DFT results

Cu(111) with a top layer of composition Cu0.75Bi0.25 was studied in RPBE (remark: the added element's arrangement is assumed), where its work function equals 3.81 eV.
Within optB88-vdW//rev-vdW-DF2, HfSi (210) in Pnma (outer planes as cut: Si2/Si2/Hf2/Hf2 at depths of 0.0/1.7/1.9/2.4 Å, axes: 6.9 × 3.8 × 5.2 Å) (remark: not checked against measurements) is found to have a work function of 5.10 eV.